Calculated properties

thermally driven Mo ALD on the Mo(111) substrate with allyldicarbonyl(cyclopentadienyl)molybdenum dosed first, O2 second and H2 third, doses: 10 Pa for 2 s then 100 Pa for 10 s then 100 Pa for 10 s, with 5 s purges by a mean-field microkinetic model on rev-vdW-DF2 (worse than guessing on published processes) (remark: this model missed its lab check; the precursor already loosens a ligand as it lands; the model has no sink for the precursor's carbon, so any that stays limits growth; saturation is unsure, as dense layers rebuild the surface; self-limited growth) → net growth per cycle of molybdenum at a deposition temperature of 300 °C 2.8 atoms/nm², net growth per cycle of molybdenum at a deposition temperature of 400 °C 1.9 atoms/nm²
thermal ALD of Mo2N on Mo/N-terminated β-Mo2N(001) from MoBr4, then (CH3)3CNH2, doses: 10 Pa for 2 s then 100 Pa for 10 s, with 5 s purges by a mean-field microkinetic model on optB88-vdW//rev-vdW-DF2 (worse than guessing on published processes) (remark: this model missed its lab check; the model lacks some of a nitride's states, so a lack of growth may be false; growth from the precursor alone may be false; unlimited, CVD-like growth from an endless supply of gas, off the film's composition, with solid MoBr2 favoured) → net growth per cycle of molybdenum at a deposition temperature of 400 °C 0.72 atoms/nm², net growth per cycle of nitrogen at a deposition temperature of 400 °C 0.00 atoms/nm²
thermal atomic layer deposition of MoSi2 on the Si-terminated (10-11) surface of hexagonal MoSi2 using Mo(PF3)6 followed by SiH3Cl, doses: 10 Pa for 2 s then 100 Pa for 10 s, with 5 s purges by a mean-field microkinetic model on optB88-vdW//rev-vdW-DF2 (worse than guessing on published processes) (remark: this model missed its lab check; no growth of MoSi2; that may be false, as this functional puts deposition too far uphill) → net growth per cycle of molybdenum at a deposition temperature of 100 °C 0.00 atoms/nm², net growth per cycle of silicon at a deposition temperature of 100 °C 0.00 atoms/nm², net growth per cycle of molybdenum at a deposition temperature of 200 °C 0.00 atoms/nm², net growth per cycle of silicon at a deposition temperature of 200 °C 0.00 atoms/nm², net growth per cycle of molybdenum at a deposition temperature of 300 °C 0.00 atoms/nm², net growth per cycle of silicon at a deposition temperature of 300 °C 0.00 atoms/nm²